Computed values

monoclinic Sn2NiCo2S2 (C2/m), +2% [001] uniaxial strain by RPBE => electronic density of states near the Fermi level (within about 0.2 eV) 0.758 states/eV per atom
trigonal WNbS2Se2 (P3m1) by r²SCAN+rVV10 => electronic density of states near the Fermi level (within about 0.2 eV) 0.447 states/eV per atom
RuIrNiCu (Pmm2), -1.5% uniaxial strain along [100], other dimensions held by DFT (PBE) => electronic density of states near the Fermi level (within about 0.2 eV) 1.001 states/eV per atom, mean Fermi speed 3.023 10⁵ m/s, energy difference ΔE with respect to the unstrained lattice 4.750 meV/atom
Ge, sheet by r2SCAN meta-GGA => electronic density of states near the Fermi level (within about 0.2 eV) 0.092 states/eV per atom